Computed values

When Ce-substituted HfO2 with the tetragonal P42/nmc structure and an Ce cation fraction of 37.5% (stress-free, one quasi-random Hf20Ce12O64 cell) is calculated with r2SCAN (remark: the same calculation in r2SCAN+rVV10 missed its lab check; the tetragonal cell is distorted, and is tetragonal only on average), the tr(ε^S)/3 (static, relative) is 31.2, the lowest principal static dielectric constant at constant strain is 25.7, the intermediate principal low-frequency dielectric constant at constant strain, ionic plus electronic is 32.9 and the highest principal static k value at fixed strain is 35.1.
We ran scalar-relativistic ωB97M-V on the V + Cs system (two neutral atoms in free space) (lowest electronic state found, classical scattering by the repulsive part of the potential, by centre-of-mass energy) (remark: not checked against measurements) and found that its momentum-transfer cross section at 100 eV is 4.78 Å², its momentum-transfer cross section at 300 eV is 2.91 Å², its momentum-transfer cross section at 1000 eV is 1.50 Å² and its momentum-transfer cross section at 3000 eV is 0.775 Å².
We ran PBEsol on m-Hf0.5Zr0.5O2 (space group P21/c) with substitutional Al at 12.5% and Ce at 6.25% of cation sites plus charge-compensating vacancies at 3.12% of O sites (stress-free, one quasi-random Hf13Zr13Al4Ce2O62 cell) (remark: not checked against measurements) and found that its energy above the polar orthorhombic phase (Pca2_1) is -48.9 meV per formula unit.
We ran r2SCAN+rVV10 + transition-state theory with a kT/h prefactor on dangling bond on a silicon atom with two Si and one O nearest neighbors, in the vicinity of the HfSiO4/Si(001) interface (0.7 Å into the Si from interface 1, the upper (001) face of Si against HfSiO4, total charge 0, reaction: Si• + H2 → Si-H + H) (remark: one path at one site in one model; the released atom ends up bonded, not free; the same calculation in HSE06 missed its lab check) and found that its common logarithm of the forward rate coefficient in s⁻¹, with zero-point correction, at 125 °C is 6.3 and its common logarithm of the forward rate coefficient in s⁻¹, with zero-point correction, at 400 °C is 9.2.
We ran optB88-vdW//rev-vdW-DF2 on a (102) slab of Rh2Si (Pnma) (outer planes as cut: Rh/Rh/Rh/Si at depths of 0.0/0.4/0.9/1.1 Å, axes: 5.5 × 3.9 × 7.4 Å) (remark: not checked against measurements) and found that its E_vac − EF is 4.93 eV.
When Al on Ge's site in alpha-GeTe (R3m) (with the pure elements as reservoirs) is calculated with HSE06 (remark: not checked against measurements), the midgap formation energy is -0.17 eV, the favoured charge state with the Fermi energy at the middle of the band gap is 0.00 e, the formation energy at the VBM for charge state +1 is -0.41 eV, the formation energy at the VBM for charge state 0 is -0.17 eV and the formation energy at the VBM for charge state -1 is 0.21 eV.
When an O atom (bonded to 2 Si at 1.61 to 1.67 Å with an angle of 125°; 2.3 Å from the defect's centre; 0.8 Å into the amorphous Si3N4 from the interface) at a Si dangling bond (backed by two N and one O) with added Cl (charge 0; 0.1 Å into the amorphous SiO2 from the interface) in a stack of Si3N4 capped with SiO2 is calculated with r2SCAN ΔSCF on HSE06 geometries (remark: atoms' shifts narrowly missed their lab check; one small model of the interface), the ΔBE (O 1s, same atom, with defect minus without) is 0.29 eV.
When the gas-phase dissociative ionization e⁻ + MgFCl → MgCl + F⁺ + 2 e⁻ is calculated with PBE0-D3(BJ)//ωB97X-D3(BJ) (remark: not checked against measurements), the thermochemical threshold at 0 K is 23.15 eV.